diamond (C), Mn at a substitutional site, charge 0, spin 1/2, about D2d symmetry, nucleus: C with 4 C at 1.51 to 1.55 Å, 2.56 Å from the atom with the most spin, mean of 8 alike / hybrid DFT (HSE06) / principal ¹³C hyperfine value (smallest in size) 3.63 MHz / principal ¹³C hyperfine value (middle in size) 3.87 MHz / principal ¹³C hyperfine value (largest in size) 7.99 MHz / core-polarization part of the isotropic ¹³C hyperfine coupling -0.43 MHz
3C-SiC [F-43m], Fe-on-Si substitution, 3C polytype, charge +1, spin 1/2, about D2d symmetry, nucleus: C with 1 Fe at 1.89 Å and 3 Si at 1.91 to 1.92 Å, 1.89 Å from the atom with the most spin, mean of 4 alike / hybrid DFT (HSE06) (remark: the ground state is unsure; may be spin-contaminated) / principal ¹³C hyperfine value (smallest in size) -30.1 MHz / principal ¹³C hyperfine value (middle in size) -33.6 MHz / principal ¹³C hyperfine value (largest in size) -65.6 MHz / core-polarization part of the isotropic ¹³C hyperfine coupling 18.2 MHz